compound; symmetry; functional; remark; result
Y2AsPO8; I-42d; HSEsol; -; calculated E_gap 6.09 eV
Ta3WC4; Pm-3m; DFT-PBEsol; -; average volume per atom 10.8 Å^3/atom
Sr2ZrNbO6; P4/mmm; TPSS; -; DOS near E_F (about ±0.2 eV) 0.216 states/eV per atom
Sr2SeSO2; Cc; DFT (LDA); doubtful: it includes the strain energy of another functional's geometry; formation energy per atom -1.93 eV atom⁻¹